Compound & Symmetry & Theory & Remark & Result \\
\hline
rhombohedral LaCsS2 & R-3m & r2SCAN, of the electrons alone, at long wavelengths & - & birefringence 0.165; refractive index 2.108 \\
trigonal Hg2BaI2 & P-3m1 & r2SCAN+rVV10 & - & net moment 0.0 μB per atom \\
monoclinic NaSbSe2 & C2/c & DFT (r2SCAN) & without LO-TO splitting & top optical phonon 204 cm⁻¹ \\
triclinic lithium tetrachloroiodate & P-1 & r2SCAN+D4 & - & density 3.03 g/cm³; energy above competing phases 44 meV/atom \\